Computed values

Ag diffusion along the coincidence interface of Cu(111) with two sheets of graphene (12 surface cells on 13 of graphene, rotated 16.1°, with graphene strained by -1.5% and -1.5%) was studied in r²SCAN+rVV10 (remark: the same calculation in r2SCAN missed its lab check; an idealized interface), where its energy of substitutional Ag relative to the lowest-energy Ag configuration there equals 0.00 eV, its energy of the Ag–vacancy pair on the Cu lattice sites above the Ag ground-state configuration there equals 0.80 eV and its relative energy of the Ag interstitial or interstitialcy, referenced to the most stable Ag state there equals 0.92 eV.